{"compound": "Ag6SnSb", "space_group": "P4/mmm", "system": "Pb substituting for Sn, 1 in 4", "method": "rMS-RPBEl", "remark": "doubtful: it includes the strain energy of another functional's geometry", "ΔE_sub [eV]": 0.45}
{"compound": "Ba5CrN5", "space_group": "C2/m", "system": "Si substituting for N (site 1 of 3), 1 in 20", "method": "WC", "remark": "doubtful: it includes the strain energy of another functional's geometry", "ΔE_sub [eV]": 2.96}
{"compound": "Ti₃TaC", "space_group": "C2/m", "system": "nitrogen at the carbon position, 1/6 substitution", "method": "vdW-DF2", "remark": "doubtful: it includes the strain energy of another functional's geometry", "ΔE_sub [eV]": -1.81}
{"compound": "rhombohedral BaTiO3", "space_group": "R3m", "system": "H substituting for O, 1 in 21", "method": "HSE06", "ΔE_sub [eV]": 4.55}
{"compound": "Ti3Cu3O", "space_group": "Fd-3m", "system": "Se substituting for O, 1 in 4", "method": "PBEsol", "ΔE_sub [eV]": 5.14}
{"compound": "epsilon-FeSi", "space_group": "P2₁3", "system": "zinc at the silicon position, 1/16 substitution", "method": "MACE-MPA-0 (machine-learned potential)", "ΔE_sub [eV]": 1.92}
{"compound": "hexagonal MnCoGe", "space_group": "P63/mmc", "system": "Ga substituting for Ge, 1 in 12", "method": "PET-OMat-S (machine-learned potential)", "ΔE_sub [eV]": 0.09}
{"compound": "ZnIn2S2Se2", "space_group": "P1", "system": "I substituting for Se (site 2 of 2), 1 in 10", "method": "r2SCAN+D4", "remark": "doubtful: it includes the strain energy of another functional's geometry", "ΔE_sub [eV]": 1.45}